{"formula": "F1 O3 Sc1 Sr2", "sg": "P4/nmm", "case": "neutral strontium-site vacancy (V_Sr) (22-fold site), 28-atom supercell, elemental reference states", "xc": "r²SCAN", "formation energy [eV]": 9.28}
{"formula": "(100)-oriented Ca2 Cu2 Ga1 surface", "sg": "Immm", "case": "film 4.2 angstroms in thickness", "xc": "HSE", "remark": "doubtful: it includes the strain energy of another functional's geometry", "surface energy [J/m2]": 0.84}